tantalum disulfide, nanosheet, 180°-twisted bilayer with S in the hollow position by PBE+D3(BJ) → electron work function 6.0 eV
HfSeTe, nanosheet, bilayer, parallel stacking, Te over Se by LDA (remark: doubtful) → electron work function 5.2 eV
TiSSe, nanosheet, bilayer, parallel stacking, S over Ti by rev-vdW-DF2 (remark: doubtful) → electron work function 5.6 eV
niobium disulfide, nanosheet, 180°-twisted bilayer with S in the hollow position by rev-vdW-DF2 → electron work function 6.3 eV
TiSeTe, nanosheet, bilayer, parallel stacking, Se over Ti by PBE+D3(BJ) (remark: doubtful) → electron work function 4.7 eV
GaTlSeTe, nanosheet, 180°-twisted bilayer with Te in the hollow position by r2SCAN+D3(BJ) (remark: doubtful) → electron work function 4.7 eV
Pt$_2$STe, nanosheet, bilayer, parallel stacking, S over Pt by PBE+D3(BJ) (remark: doubtful) → electron work function 4.5 eV
manganese disulfide, nanosheet, two monolayers stacked with a 180° twist, sulfur above manganese by LDA → electron work function 6.0 eV
PbGeSe$_2$Te, nanosheet, bilayer, parallel stacking, Se over Te by r2SCAN+SOC (remark: doubtful) → electron work function 5.9 eV
GeSb$_2$S$_4$, nanosheet, two monolayers stacked with a 180° twist, sulfur above antimony by MS2 (remark: doubtful) → electron work function 4.9 eV
Al$_2$CuS$_4$, nanosheet, bilayer, parallel stacking, S over Cu by PBE+D3 (remark: doubtful) → electron work function 6.6 eV
AlInO$_3$, nanosheet, bilayer, one layer rotated by 180°, O over deeper-lying O by r2SCAN+D4 (remark: doubtful) → electron work function 8.4 eV
zinc thioaluminate, nanosheet by r2SCAN (remark: doubtful) → electron work function 3.1 eV
tantalum diselenide, nanosheet, two monolayers stacked with a 180° twist, selenium above tantalum by PBE+D3(BJ) → electron work function 5.4 eV
In2GaSe4, sheet, two layers, parallel, Se over In by rev-vdW-DF2 (remark: doubtful) → electron work function 4.4 eV
titanium diselenide, nanosheet, two monolayers stacked with a 180° twist, selenium above titanium by PBE+D3(BJ) → electron work function 5.3 eV
SrPbPI, sheet, two layers, turned 180°, Pb over Sr by rev-vdW-DF2 (remark: doubtful) → electron work function 6.2 eV
CrPCl, sheet, two layers, turned 180°, P over Cr by LDA (remark: doubtful) → electron work function 6.3 eV
Al2GeI2, sheet, two layers, turned 180°, I over Al by PBE+D3(BJ) → electron work function 4.5 eV
GeBiSbTe4, sheet, two layers, parallel, Te over Ge by rev-vdW-DF2 (remark: doubtful) → electron work function 5.4 eV
BiInPBr, nanosheet, bilayer, parallel stacking, Bi over Br by r2SCAN+D3(BJ) (remark: doubtful) → electron work function 5.0 eV
zirconium ditelluride, nanosheet, bilayer, parallel stacking, Te over Zr by optB88-vdW → electron work function 5.0 eV
NbOS, nanosheet by PBE+D3(BJ) (remark: doubtful) → electron work function 6.0 eV
titanium disulfide, nanosheet, bilayer, parallel stacking, S over Ti by PBE+D3(BJ) → electron work function 5.8 eV